Computed values

Calculations on Ni3SiP (space group Pmc21, No. 26) with r2SCAN yield a Ni 3d contribution to N(E_F) in states per eV per Ni atom of 0.37, a Si 3p contribution to N(E_F) in states per eV per Si atom of 0.22 and a P 3p contribution to N(E_F) in states per eV per P atom of 0.35.
With r2SCAN, we obtain for MgZrZn17 (space group R3m, No. 160) a Zr 4d contribution to N(E_F) in states per eV per Zr atom of 0.76 and a Zn 3d contribution to N(E_F) in states per eV per Zn atom of 0.006.
Calculations on V2NiPd9 (space group P4/mmm, No. 123) with r2SCAN yield a V 3d contribution to N(E_F) in states per eV per V atom of 1.94, a Ni 3d contribution to N(E_F) in states per eV per Ni atom of 1.29 and a Pd 4d contribution to N(E_F) in states per eV per Pd atom of 0.80.
With r2SCAN, we obtain for Ca2Pt3As (space group R-3m) a Ca 3d contribution to N(E_F) in states per eV per Ca atom of 0.22, a Pt 5d contribution to N(E_F) in states per eV per Pt atom of 0.23, an As 4s contribution to N(E_F) in states per eV per As atom of 0.096 and an As 4p contribution to N(E_F) in states per eV per As atom of 0.26.
Calculations on ScRh3B2 (space group P6/mmm, No. 191) with r2SCAN yield a Sc 3d contribution to N(E_F) in states per eV per Sc atom of 0.52, a Rh 4d contribution to N(E_F) in states per eV per Rh atom of 0.32 and a B 2p contribution to N(E_F) in states per eV per B atom of 0.15.
With r2SCAN+rVV10, we obtain for CoPtS4 (space group C2/m, No. 12) a Co 3d contribution to N(E_F) in states per eV per Co atom of 0.39, a Pt 5d contribution to N(E_F) in states per eV per Pt atom of 0.11 and a S 3p contribution to N(E_F) in states per eV per S atom of 0.22.
Calculations on ZnAl5S8 (space group F-43m, No. 216) with r2SCAN yield a Zn 3d contribution to N(E_F) in states per eV per Zn atom of 0.003, an Al 3p contribution to N(E_F) in states per eV per Al atom of 0.10 and a S 3p contribution to N(E_F) in states per eV per S atom of 0.047.
With r2SCAN, we obtain for V3NiP2 (space group Pmc21, No. 26) a V 3d contribution to N(E_F) in states per eV per V atom of 1.01, a Ni 3d contribution to N(E_F) in states per eV per Ni atom of 0.33 and a P 3p contribution to N(E_F) in states per eV per P atom of 0.074.
With r2SCAN, we obtain for Hf6Sn2As (space group P-62m, No. 189) a Hf 5d contribution to N(E_F) in states per eV per Hf atom of 0.40, a Sn 5s contribution to N(E_F) in states per eV per Sn atom of 0.003, a Sn 5p contribution to N(E_F) in states per eV per Sn atom of 0.091, an As 4s contribution to N(E_F) in states per eV per As atom of 0.008 and an As 4p contribution to N(E_F) in states per eV per As atom of 0.022.
With r2SCAN, we obtain for BaMg5Sn2 (space group Immm) a Ba 5d contribution to N(E_F) in states per eV per Ba atom of 0.42, a Sn 5s contribution to N(E_F) in states per eV per Sn atom of 0.026 and a Sn 5p contribution to N(E_F) in states per eV per Sn atom of 0.24.
Calculations on Zr6MnGa2 (space group P-62m) with r2SCAN yield a Zr 4d contribution to N(E_F) in states per eV per Zr atom of 1.15, a Mn 3d contribution to N(E_F) in states per eV per Mn atom of 0.65, a Ga 4s contribution to N(E_F) in states per eV per Ga atom of 0.023 and a Ga 4p contribution to N(E_F) in states per eV per Ga atom of 0.38.
With r2SCAN, we obtain for LaAg2Sn (space group Fm-3m) a La 5d contribution to N(E_F) in states per eV per La atom of 0.58, a La 4f contribution to N(E_F) in states per eV per La atom of 0.19, an Ag 4d contribution to N(E_F) in states per eV per Ag atom of 0.038, a Sn 5s contribution to N(E_F) in states per eV per Sn atom of 0.10 and a Sn 5p contribution to N(E_F) in states per eV per Sn atom of 0.33.
With r2SCAN, we obtain for TaCrP4 (space group Cm, No. 8) a Ta 5d contribution to N(E_F) in states per eV per Ta atom of 0.39, a Cr 3d contribution to N(E_F) in states per eV per Cr atom of 0.61 and a P 3p contribution to N(E_F) in states per eV per P atom of 0.099.
Calculations on Zn2SiAs3 (space group Imm2, No. 44) with r2SCAN yield a Zn 3d contribution to N(E_F) in states per eV per Zn atom of 0.016, a Si 3p contribution to N(E_F) in states per eV per Si atom of 0.016, an As 4s contribution to N(E_F) in states per eV per As atom of 0.005 and an As 4p contribution to N(E_F) in states per eV per As atom of 0.33.
With r2SCAN, we obtain for Ag3ZnAl2 (space group Pmmn) an Ag 4d contribution to N(E_F) in states per eV per Ag atom of 0.045, a Zn 3d contribution to N(E_F) in states per eV per Zn atom of 0.009 and an Al 3p contribution to N(E_F) in states per eV per Al atom of 0.32.
Calculations on CoNiCuGe2 (space group Pmma) with r2SCAN yield a Co 3d contribution to N(E_F) in states per eV per Co atom of 0.69, a Ni 3d contribution to N(E_F) in states per eV per Ni atom of 0.50, a Cu 3d contribution to N(E_F) in states per eV per Cu atom of 0.11, a Ge 4s contribution to N(E_F) in states per eV per Ge atom of 0.033 and a Ge 4p contribution to N(E_F) in states per eV per Ge atom of 0.28.